Calculated properties

Q: What does rev-vdW-DF2 give for CHC adspecies on the Si termination of Mo$_3$Si(110)?
A: The net charge of the adsorbed species by Bader analysis is -1.98 e, the adsorption-induced work function change at a coverage of one adsorbate per 1.35 nm² is 0.01 eV and the highest unscaled harmonic adsorbate frequency ω$_{max}$ is 2843 cm-1.

Task: estimate the r²SCAN ΔSCF on r²SCAN+rVV10 geometries result for a surface Zn atom (bonded to 3 O, and to N of the adsorbate; 1.6 Å below the adsorbate-free surface's top heavy atom) beside intact adsorbed NH3 on bare a-InGaZnO$_4$ (adsorbate coverage of 0.86 per nm²) (remark: its lab check passed, but had no case like this; one small patch, and a learned potential made the glass; its calibration, in a metal, may not carry over).
Answer: Zn 2p3/2 BE (vs. E$_{vac}$ of the adsorbate-free surface, one-point calibration to experiment) 1027.52 eV

Task: estimate the B3LYP-D4/C-PCM result for the second transition state in the aqueous oxidation of the Si-Si bond of Si(OH)-Si under the dimer of a nine-atom cage cut from Si(100) and capped with H (a cluster model of silicon) by peracetic acid (3 further explicit waters, etchant at 1 mol/L, multistep oxidation; at this point: Si-O forms, Si-Si breaks and O-O breaks).
Answer: Si-Si bond distance (bond to the leaving group) 2.429 angstrom and abs(ν$_{imag}$) 216 cm-1

Task: estimate the r²SCAN+rVV10 result for the reaction Si-O + NH3 → Si-NH2 + H-O of one molecule with one Si-O bond in Si$_4$O$_5$N$_2$ glass (one bond chosen for a low TS, 1.65 Å long, coordination 2 O + 2 N at the attacked Si and 2 Si at the leaving O, angle at that O 91°) (remark: a learned potential made the glass).
Answer: ZPE correction to the energy of the reactant complex (relative to the isolated molecule and pristine glass) 0.18 eV, ZPE of the transition state minus that of the free gas and the empty glass 0.03 eV and ZPE correction to the reaction energy (from the gas-phase molecule and pristine glass) 0.12 eV

Task: estimate the ωB97M(2)//PBE0-D3(BJ) result for the gas-phase reaction Co(acac)2 + NH3 → Co(NH2)(acac) + Hacac (acac: acetylacetonato) (remark: not checked against measurements).
Answer: 298 K reaction enthalpy 159.0 kJ mol⁻¹

Task: estimate the r²SCAN+rVV10 result for the reaction Si-O + HCl → Si-Cl + H-O of one molecule with one Si-O bond in phosphosilicate glass (PSG) with P:Si = 1:8 (Si$_{32}$P$_4$O$_{74}$ model) (one typical bond, r = 1.63 Å, θ(Si–O–Si) = 156°, nearest neighbors of attacked Si: 4 O, of leaving O: 2 Si) (remark: the glass is a bond-switching model).
Answer: ZPE correction to the energy of the reactant complex (relative to the isolated molecule and pristine glass) 0.05 eV and ZPE correction to the reaction energy (from the gas-phase molecule and pristine glass) 0.15 eV

Q: What does r²SCAN ΔSCF on r²SCAN+rVV10 geometries give for a Cl atom (bonded to 3 Rh of the surface) of reacted NbCl5 (split into Cl4Nb (on Rh) and Cl (on Rh)) on bare Rh(111) slab (adsorbate coverage of 1.01 per nm²) (remark: its lab check passed, but had no case like this; other products may be lower)?
A: The BE(Cl 2p3/2) relative to the Fermi edge with single-line experimental calibration is 198.58 eV.

Task: estimate the ωB97M-V//ωB97X-D3(BJ) result for the post-reactive complex for RuCl2(CO)3 + Si2H6 → RuHCl(CO)3 + SiH3SiH2Cl (ligand exchange, gas phase) (spin singlet) (remark: not checked against measurements).
Answer: 298 K enthalpy referenced to the isolated reactants -115.1 kJ mol⁻¹

Q: What does ωB97M-V/SMD//B3LYP-D4 give for the aqueous cleavage of the Si-N bond of Si(OH)3-NHSi(OH)3 (a cluster model of silicon nitride) by acid hydrolysis with H3O⁺ (3 further explicit waters, etchant at 1 mol/L, associative path) (remark: this method missed its lab check; ωB97M-V's Si-N barriers are far below those from measured etch rates)?
A: The gas-phase electronic contribution to the activation free energy at 25 °C is -103.3 kJ mol⁻¹, the implicit solvation term in ΔG‡ (25 °C) is 63.8 kJ mol⁻¹, the ZPE contribution to ΔG‡ at 25 °C is 18.6 kJ mol⁻¹, the ΔH$_{therm}$ contribution to ΔG‡(25 °C) is -4.5 kJ mol⁻¹ and the −TΔ‡S (25 °C) is 63.8 kJ mol⁻¹.

Q: What does PBE0-D3(BJ)//ωB97X-D3(BJ) give for the gas-phase ion-pair formation e⁻ + Re(OMe) → Re⁺ + OCH3⁻ + e⁻ (remark: not checked against measurements)?
A: The thermochemical threshold E$_{th}$(0 K) is 8.93 eV.

Task: estimate the HSE06 ΔSCF on r²SCAN geometries result for Se replacing O in bixbyite indium oxide (Ia-3) (charge 0, atom: O with 4 In at 2.09 to 2.25 Å, 4.3 Å from the defect) (remark: such values missed their lab check).
Answer: O 1s XPS chemical shift relative to the defect-free host 0.33 eV

Task: estimate the ωB97M-V//ωB97X-D3(BJ) result for the gas-phase ion-pair formation e⁻ + Zr(SiCl3)Cl3 → Zr(SiCl3)Cl2⁺ (rearranged) + Cl⁻ + e⁻ (remark: not checked against measurements).
Answer: thermochemical threshold E$_{th}$(0 K) 7.85 eV